DFT results

r2SCAN on HSE06 geometries gives Fe_i in GaN (charge +1, spin 3/2, about C3v symmetry, nucleus: Ga with 4 N at 1.94 to 1.97 Å, 4.06 Å from the atom with the most spin, mean of 3 alike) (remark: the isotropic part lacks core polarization; in a test radical the isotropic part was over 25% off the all-electron value) a ⁶⁹Ga isotropic hyperfine coupling of 11.9 MHz and a b(⁶⁹Ga) (axial hf term, A∥ = a + 2b) of 0.95 MHz.
HSE predicts that Ir on Ga's site in InGaZnO4 (space group P2/m) (Ga and Zn ordered in rows, charge +1, spin 1/2, about Cs symmetry, nucleus: Ga with 5 O at 1.89 to 2.23 Å, 3.16 Å from the atom with the most spin) (remark: the isotropic part lacks core polarization) has a ⁶⁹Ga isotropic hyperfine coupling of -10.7 MHz and a b(⁶⁹Ga) (axial hf term, A∥ = a + 2b) of 0.33 MHz.
HSE predicts that V_Ga in beta-Ga2O3 (charge +1, spin 1, on the Ga site with 4 O at a mean 1.84 Å, about C1 symmetry, nucleus: Ga with 4 O at 1.80 to 1.99 Å, 6.39 Å from the atom with the most spin) (remark: a lower, rearranged state exists; the state is in doubt; the isotropic part lacks core polarization) has a ⁶⁹Ga isotropic hyperfine coupling of -13.9 MHz and a b(⁶⁹Ga) (axial hf term, A∥ = a + 2b) of 0.68 MHz.